First-principles data

| crystal | space group | theory | net moment [μB/atom] |
|---|---|---|---|
| Ag3AsO4 | P-43n | HSE06 | 0.00 |